We ran PET-OMat-S (machine-learned potential) on triclinic Zn3MgGe2Si2N8 in No. 1 and found that its formation energy from the elements is -0.6 eV per atom. When monoclinic Ca4GeN4 in No. 14 is calculated with DFT (LDA) (remark: doubtful: it includes the strain energy of another functional's geometry), the formation energy from the elements is -1.2 eV per atom. We ran DFT (LDA) on orthorhombic Cr3VB3C in No. 38 (remark: doubtful: it includes the strain energy of another functional's geometry) and found that its formation energy from the elements is -0.5 eV per atom. When triclinic Ge2SnSiO8 in No. 1 is calculated with DFT-r2SCAN (remark: doubtful: it includes the strain energy of another functional's geometry), the formation energy from the elements is -2.0 eV per atom. When rutile SnO2 is calculated with PBE+D3(BJ), the formation energy from the elements is -1.6 eV per atom. Experimentally, it has a formation enthalpy of -580.7 kJ/mol (tetragonal, 298 K). When tetragonal AlScN2 in No. 123 is calculated with DFT-PBE (remark: doubtful: it includes the strain energy of another functional's geometry), the formation energy from the elements is -1.5 eV per atom. When monoclinic TaInS2Se2 in No. 14 is calculated with DFT-PBE (remark: doubtful: it includes the strain energy of another functional's geometry), the formation energy from the elements is -0.4 eV per atom. When Sr2HfTiO6 in I4/m is calculated with DFT-PBEsol (remark: doubtful: it includes the strain energy of another functional's geometry), the formation energy from the elements is -3.3 eV per atom. We ran rev-vdW-DF2 on monoclinic WSeS in No. 12 and found that its formation energy from the elements is -0.8 eV per atom. We ran DFT-r2SCAN on W3Mo2 in Fmmm and found that its formation energy from the elements is 0.0 eV per atom. When In4P2AsSb in Pmm2 is calculated with r2SCAN+D3(BJ)-ATM, the formation energy from the elements is -0.3 eV per atom. We ran RPBE on orthorhombic SnSiO4 in No. 20 (remark: doubtful: it includes the strain energy of another functional's geometry) and found that its formation energy from the elements is -1.8 eV per atom. When orthorhombic ZrHfCo4Si2Ge2 in No. 38 is calculated with LAK (remark: doubtful: it includes the strain energy of another functional's geometry), the formation energy from the elements is -0.4 eV per atom. We ran DFT-PBE on rhombohedral Mn3ZnMgLiO8 in No. 160 (remark: doubtful: it includes the strain energy of another functional's geometry) and found that its formation energy from the elements is -2.0 eV per atom. When monoclinic GaIn3Se4 in No. 8 is calculated with SevenNet-0+D3(BJ) (machine-learned potential), the formation energy from the elements is -0.5 eV per atom. When a 2D form of 2H-SnS2 in No. 164 (layer number N = 1) is calculated with DFT (LDA) (remark: doubtful: it includes the strain energy of another functional's geometry), the formation energy from the elements is -0.5 eV per atom. We ran optB86b-vdW on cubic Al16Ir7Ti6 in No. 225 (remark: doubtful: it includes the strain energy of another functional's geometry) and found that its formation energy from the elements is -0.8 eV per atom. When 4H-NbSe2 in No. 187 is calculated with optB88-vdW (remark: doubtful: it includes the strain energy of another functional's geometry), the formation energy from the elements is -0.9 eV per atom. We ran DFT-r2SCAN on GeSi3 in Pmc21 and found that its formation energy from the elements is 0.0 eV per atom. We ran DFT-r2SCAN on Janus PtSSe in No. 156 (remark: doubtful: it includes the strain energy of another functional's geometry) and found that its formation energy from the elements is -0.4 eV per atom. When orthorhombic NiB in No. 63 is calculated with DFT-PBE, the formation energy from the elements is -0.2 eV per atom. Measurements on NiB (Cmcm) find a formation enthalpy of -46.4 kJ/mol (orthorhombic, 298 K). We ran DFT-PBEsol on orthorhombic CuPbSrO3 in No. 44 and found that its formation energy from the elements is -1.5 eV per atom. When orthorhombic ZnCd3S4 in No. 25 is calculated with DFT-PBE, the formation energy from the elements is -0.7 eV per atom. We ran SevenNet-0+D3(BJ) (machine-learned potential) on normal spinel In2MgO4 and found that its formation energy from the elements is -2.0 eV per atom.